Computed values

At the r2SCAN meta-GGA level, Cl in place of Co at the B20 CoSi(001) ∥ O-terminated α-quartz SiO2(0001) coincidence interface (energetically preferred site, 1.54 nm² of interface per solute atom, 8:7 surface cells matched at 0°, mismatch strain of 2.9% and 1.8% taken up by SiO2) (remark: an idealized interface, with no sites tried inside the SiO2; the partner has distorted; the host has moments that may be an artifact; the interface was relaxed in a higher electronic state) shows a d_min(Cl-Si) at the Cl solute of 2.12 Å, a d_min(Cl-Co) at the Cl solute of 2.39 Å, a d_min(Cl-O) at the Cl solute of 2.79 Å, a Bader charge of the Cl solute of -0.71 e and a volume of the Voronoi polyhedron around the Cl solute of 19.0 Å3. According to r2SCAN meta-GGA, Cl substituting for Mo at the coincidence interface of tetragonal MoSi2(110) with N-terminated wurtzite AlN(000-1) (energetically preferred site, 0.71 nm² of interface per solute atom, 4:9 surface cells matched at 0.1°, mismatch strain of -2.8% and -3.1% taken up by AlN) (remark: an idealized interface, with no sites tried inside the AlN) has a d_min(Cl-Si) at the Cl solute of 2.21 Å, a d_min(Cl-Mo) at the Cl solute of 2.56 Å, a d_min(Cl-N) at the Cl solute of 2.58 Å, a Bader charge of the Cl solute of -0.75 e and a volume of the Voronoi polyhedron around the Cl solute of 19.0 Å3.